Calculated properties

Within r2SCAN, Be2BAsSeS [P3m1] (temperature: 300) is found to have a lattice thermal conductivity in its best direction at 300 K by the Boltzmann equation in r2SCAN of 122.27 W/(m K), a mean lattice thermal conductivity with one isotope of each element at 300 K by the Boltzmann equation in r2SCAN of 142.21 W/(m K), a share of the heat-carrying phonons' scattering that is by four-phonon collisions at 300 K by the Boltzmann equation in r2SCAN of 5.7 %, a free path beyond which half of the heat is carried at 300 K by the Boltzmann equation in r2SCAN of 199.0 nm, a lattice thermal conductivity along a at 300 K by the Boltzmann equation in r2SCAN of 122.27 W/(m K) and a lattice thermal conductivity along b at 300 K by the Boltzmann equation in r2SCAN of 122.27 W/(m K).